reaction Ru(EtCp)2* → Ru(cyclo[C(CHCH3)CHCHCHCH])(EtCp)* + H* on Ru(10-11) by harmonic transition-state theory on rev-vdW-DF2 (remark: this method missed its lab check on barriers) → log10 k_fwd (s⁻¹) at 200 °C 10.3, log10 k_fwd (s⁻¹) at 300 °C 10.8, log10 k_fwd (s⁻¹) at 400 °C 11.1, log10 of the reverse rate constant in s⁻¹ at 300 °C, per site at unit coverages -15.4, reactive sticking coefficient at 300 °C (log10) 0.0